crystal & space group & method & result \\
\hline
GaAu6Ag & Amm2, no. 38 & r2SCAN & intraband plasma frequency 6.54 eV; root-mean-square Fermi velocity 10.1 ×10⁵ m/s; ρ0λ product 12.2 ×10⁻¹⁶ Ω m²; ωp,min 5.83 eV; maximum plasma frequency 7.47 eV; resistivity × MFP along the best axis 9.84 ×10⁻¹⁶ Ω m² \\
MgIn2O4 & Cm & r2SCAN + SOC & SOC-induced valence-band spin splitting 0.00 meV; SOC-induced conduction-band spin splitting 0.00 meV \\
Ge5Se4S & C2/m, no. 12 & r2SCAN & C11 112 GPa; C12 46.6 GPa; C13 29.5 GPa; C22 125 GPa; C23 16.9 GPa; C33 142 GPa \\
Pt2SrSb2 & C2/m, no. 12 & r2SCAN & NN Pt–Sb separation 2.66 Å; NN Sr–Sb separation 3.37 Å \\